Calculations on an N vacancy with added O near the SiO2/Si3N4 interface (0.7 Å into the amorphous Si3N4 from interface 1) with HISS (remark: one site in one model; the defect moves or rebonds away from this site; not checked against measurements) yield a ΔE of the passivation reaction with O2 molecules as reference, EF = midgap of a-Si3N4 (ΔE < 0 exothermic) of -5.46 eV and a passivation energy, H2O in and H2 out, exothermic < 0, Fermi level at amorphous Si3N4 mid-gap of -2.70 eV.